Computed values

Within PBEsol, cubic tripotassium antimonide in Fm-3m (under 0.5 GPa) is found to have a softest optical mode frequency at q = 0 (negative if unstable) of 67.12 cm^-1.

Within SevenNet-0 (machine-learned potential), Cu4SnSiO8 in C2/m is found to have a softest optical mode frequency at q = 0 (negative if unstable) of 67.58 cm^-1.

Within PET-OMAD-S (machine-learned potential), GeSi2 in P3m1 is found to have a softest optical mode frequency at q = 0 (negative if unstable) of 69.48 cm^-1.

Within SevenNet-l3i5 (machine-learned potential), Mg2CdZnO4 in P4mm is found to have a softest optical mode frequency at q = 0 (negative if unstable) of 83.27 cm^-1.

Within PBEsol, scandium orthotantalate (ScTaO4) in P-4m2 is found to have a softest optical mode frequency at q = 0 (negative if unstable) of -125.0 cm^-1.

Within PBEsol, lithium gallium disulfide (LiGaS2) in P-3m1 (ε_biax = -1.5% in the (0001) plane) is found to have a softest optical mode frequency at q = 0 (negative if unstable) of 156.2 cm^-1, a one-third of the trace of the high-frequency dielectric tensor of 7.465 and a n_avg (long-wavelength limit, mean over directions) of 2.732.

Within EAM (force field), CoAg2Al in R-3m is found to have a softest optical mode frequency at q = 0 (negative if unstable) of 60.49 cm^-1.

Within PET-MAD-S 1.6 (machine-learned potential), Li2CuBi in Fm-3m (under 8 GPa) is found to have a softest optical mode frequency at q = 0 (negative if unstable) of 59.77 cm^-1.